DFT results

We ran DFT-PBEsol on a (110) slab of Ti4RuAg intermetallic in P4/mmm, #123 (film 6.4 angstroms in thickness) and found that its mean density of states in a window of roughly ±0.2 eV centred on E_F is 1.446 states/eV per atom. When the (110) surface of NbRu2RhAl2 in P4mm (6.5 Å film) is calculated with DFT-HSE06, the calculated band gap is 0.00 eV. We ran r2SCAN+SOC on VMo4Si3 (vanadium molybdenum silicide) in I4/mcm, #140 (remark: doubtful: it includes the strain energy of another functional's geometry) and found that its E_f is -0.48 eV per atom. We ran DFT-HSE06 on an O substitutional on N (site 8 of 8) in Hf2Zr5TaN8 (hafnium zirconium tantalum nitride) in P1, #1 (on 1 of 16 sublattice sites) and found that its ΔE_sub is -1.64 eV. When MnPtGe (manganese platinum germanide) in P-6m2, #187 is calculated with MACE-MPA-0 (machine-learned potential), the cell volume per atom is 15.5 A^3/atom. We ran HSEsol on a (010) slab of CsLiCdO2 (cesium lithium cadmium oxide) in P-1, #2 (film 22.5 angstroms in thickness) (remark: doubtful: it includes the strain energy of another functional's geometry) and found that its surface energy σ is 0.56 J/m^2. When a neutral F vacancy in K2PdF6 in P-3m1 (27-atom cell) is calculated with PBEsol+SOC, the total spin magnetic moment of the cell is 0.991 Bohr magnetons, the maximum site-projected spin moment is 0.584 Bohr magnetons and the largest orbital moment magnitude on any atom is 0.115 Bohr magnetons. We ran DFT-PBEsol on an Ir substitutional on Ge in wurtzite-derived MgGeN2 (on 1 of 8 sublattice sites) (remark: doubtful: two programs disagree under PBEsol) and found that its ΔE_sub is 5.00 eV. We ran vdW-DF-cx on the neutral In self-interstitial in Zr2InS4 (zirconium indium sulfide) in P2/m, #10 (28-site supercell, all Δμ = 0 relative to the elemental phases) (remark: doubtful: it includes the strain energy of another functional's geometry) and found that its energy of formation is -0.24 eV. We ran r2SCAN+rVV10 on a neutral F interstitial defect in spinel CuCo2O4 (28-site supercell, all Δμ = 0 relative to the elemental phases) (remark: doubtful: it includes the strain energy of another functional's geometry) and found that its energy of formation is 0.12 eV. We ran MACE-MPA-0 (machine-learned potential) on Y8CoCu3S4 (yttrium cobalt copper sulfide) in Cm, #8 and found that its bulk modulus B is 79 GPa. When an In substitutional on Si in ordered Mg1.5Zn0.5SiO4 in P-3m1, #164 (on 1 of 6 sublattice sites) is calculated with DFT-HSE06, the calculated widest DOS gap near the Fermi level E_F is 4.795 eV, the calculated gap between the highest occupied and lowest unoccupied levels is 0.492 eV, the total spin magnetic moment of the cell is 1 Bohr magnetons and the maximum site-projected spin moment is 0.243 Bohr magnetons.